Task: estimate the harmonic transition-state theory on rev-vdW-DF2 result for RuOF4(a) → RuF4(a) + O(a) on the Ru(0001) facet (remark: this method missed its lab check on barriers; the saddle has no imaginary mode on a rigid slab).
Answer: decadic logarithm of the forward rate coefficient in s⁻¹ at 200 °C 12.2, decadic logarithm of the forward rate coefficient in s⁻¹ at 300 °C 12.3, decadic logarithm of the forward rate coefficient in s⁻¹ at 400 °C 12.3, log10 of the site-normalized backward rate constant in s⁻¹ at unit coverages, 300 °C 5.3 and log10 of the probability of reaction per surface impingement from the gas at 300 °C 0.0

Task: estimate the harmonic transition-state theory on optB88-vdW//rev-vdW-DF2 result for the reaction Rh(EtCp)(chd)* → Rh(chd)* + (EtCp)* on Rh(111) (chd: 1,3-cyclohexadiene) (remark: the same calculation in rev-vdW-DF2 missed its lab check on barriers; the path may rise further; only an estimate, as no saddle converged).
Answer: decadic logarithm of the forward rate coefficient in s⁻¹ at 200 °C 9.2, decadic logarithm of the forward rate coefficient in s⁻¹ at 300 °C 9.8, decadic logarithm of the forward rate coefficient in s⁻¹ at 400 °C 10.2, log10 of the site-normalized backward rate constant in s⁻¹ at unit coverages, 300 °C -8.2 and log10 of the probability of reaction per surface impingement from the gas at 300 °C 0.0

Q: What does harmonic transition-state theory on RPBE//rev-vdW-DF2 give for N(CH3)2(a) + H2O(a) → HN(CH3)2(a) + OH(a) on a Mo(321) surface?
A: The log10 of the forward rate constant in site⁻¹ s⁻¹ at 200 °C and unit coverages is 5.8, the log10 of the forward rate constant in site⁻¹ s⁻¹ at 300 °C and unit coverages is 6.8, the log10 of the forward rate constant in site⁻¹ s⁻¹ at 400 °C and unit coverages is 7.6 and the log10 of the site-normalized backward rate constant in s⁻¹ at unit coverages, 300 °C is 2.6.